Computed values

According to DFT (r2SCAN), YSc2In (P4/mmm) has a worst-axis ρ0λ of 29.4 ×10⁻¹⁶ Ω m² and a spin polarization P of the electric current of 28 %. At the DFT (r2SCAN) level, ScRuH3 (Cmc21) shows an unsigned quadrupole coupling constant (QCC) of Ru of 133 MHz and a highest Ru NQR frequency of 38.9 MHz.